Calculated properties

According to transition-state theory on ωB97M-V//r2SCAN+rVV10, W(CO)6 adsorbed on amorphous SiO2 with 4.1 OH per nm² (1.45 nm² cell, gas at 10 Pa) (remark: not checked against measurements; one patch of a glass that a learned potential made; the slab has a lower form) has a log10(θ) at adsorption-desorption equilibrium for the intact molecule, 250 °C, reactions ignored of -7.0.
At the transition-state theory on rev-vdW-DF2//r2SCAN+rVV10 level, MoCl5 adsorbed on a full inhibitor layer of benzenethiol (bound by PhSH → C6H5* + S* + ½ H2; 2.0 per nm²) on clean (110) facet of Mo (in-plane cell area 1.54 nm², pressure of the gas 10 Pa) (remark: not checked against measurements; with estimated vibrations) shows a log10(θ) at adsorption-desorption equilibrium for the intact molecule, 400 °C, reactions ignored of 0.0.
At the transition-state theory on optB88-vdW//r2SCAN+rVV10 level, tetrakis(dimethylamido)hafnium adsorbed on a full inhibitor layer of butanoic acid (bound by nPrCOOH → C4H7O2* + ½ H2; 6.3 per nm²), less one molecule per cell, on clean (0001) facet of Ru (in-plane cell area 1.57 nm², pressure of the gas 10 Pa) (remark: not checked against measurements; with estimated vibrations) shows a log10(θ) at adsorption-desorption equilibrium for the intact molecule, 250 °C, reactions ignored of -8.7.
According to transition-state theory on optB88-vdW//r2SCAN+rVV10, MoF6 adsorbed on a full inhibitor layer of acetic acid (bound by AcOH → C2H3O2* + ½ H2; 7.4 per nm²), less one molecule per cell, on clean (110) facet of W (in-plane cell area 1.48 nm², pressure of the gas 10 Pa) (remark: not checked against measurements; each molecule is taken to wait as the bound ion; the adsorbed precursor is ionized, so this holds only at about one per cell; with estimated vibrations) has a log10(θ) at adsorption-desorption equilibrium for the intact molecule, 400 °C, reactions ignored of 0.0.
At the transition-state theory on rev-vdW-DF2//r2SCAN+rVV10 level, tricarbonyl(trimethylenemethane)ruthenium adsorbed on a full inhibitor layer of ethanol (bound by EtOH → C2H5O* + ½ H2; 4.7 per nm²) on clean (111) facet of Cu (in-plane cell area 1.48 nm², pressure of the gas 10 Pa) (remark: not checked against measurements; with estimated vibrations) shows a log10(θ) at adsorption-desorption equilibrium for the intact molecule, 250 °C, reactions ignored of -11.6.
At the transition-state theory on rev-vdW-DF2//r2SCAN+rVV10 level, butylsilane adsorbed on amorphous Al2O3 with 7.2×10¹⁴ OH/cm² (in-plane cell area 1.11 nm², pressure of the gas 10 Pa) (remark: not checked against measurements; includes a surface proton's move; one patch of a glass that a learned potential made; the slab has a lower form) shows a log10(θ) at adsorption-desorption equilibrium for the intact molecule, 250 °C, reactions ignored of -8.0.
At the transition-state theory on optB88-vdW//r2SCAN+rVV10 level, RuO4 adsorbed on a full inhibitor layer of benzotriazole (bound by benzotriazole → C6H4N3* + ½ H2; 5.0 per nm²), less one molecule per cell, on clean TiN(100) (in-plane cell area 1.78 nm², pressure of the gas 10 Pa) (remark: not checked against measurements; it binds more strongly between the inhibitors; the adsorbed precursor is ionized, so this holds only at about one per cell; with estimated vibrations) shows a log10(θ) at adsorption-desorption equilibrium for the intact molecule, 250 °C, reactions ignored of -5.4.
According to transition-state theory on rev-vdW-DF2//r2SCAN+rVV10, (cyclopentadienyl)trimethoxohafnium adsorbed on β-Si3N4(0001) with 6.0 OH and 6.0 NH per nm² (1.50 nm² cell, gas at 10 Pa) (remark: not checked against measurements; the slab has a lower form) has a log10(θ) at adsorption-desorption equilibrium for the intact molecule, 250 °C, reactions ignored of -8.5.
According to transition-state theory on r2SCAN+rVV10, MoCl5 adsorbed on a full inhibitor layer of 3-hexyne (bound by hexyne + H* → C6H11*; 2.5 per nm²) on amorphous HfO2 with 6.7×10¹⁴ OH/cm² (in-plane cell area 1.19 nm², pressure of the gas 10 Pa) (remark: not checked against measurements; one patch of a glass that a learned potential made; the adsorbed precursor is ionized, so this holds only at about one per cell; with estimated vibrations) has a log10(θ) at adsorption-desorption equilibrium for the intact molecule, 400 °C, reactions ignored of -4.8.